First-principles data

The recoil ejection of Si(OH) from the surface of Si(100)-(2×1), with one OH and one H on each dimer, and every OH on the same side of the row (T = 0 K, supercell area 1.18 nm², outward normal recoil of the whole Si(OH) species, with its Si atom 2.04 Å deeper than the topmost atom and 3 Si–Si bonds to the surface) was studied in DFT (r2SCAN) (remark: this method missed its lab check on differences between elements' cohesive energies), where its energy to remove a neutral Si(OH) fragment to infinity without any relaxation equals 6.32 eV.